[HSE06+D3] LiH3NBr [P21, #4] (remark: doubtful: two programs disagree under rev-vdW-DF2): cell angle beta (conventional cell) = 105.2 deg, mean bond length between the Br site and its 7 nearest neighbours = 2.764 angstrom
[DFT (r2SCAN)] Cd3AsCl3 [Pm, #6] (remark: doubtful: two programs disagree under PBEsol): cell angle beta (conventional cell) = 99.21 deg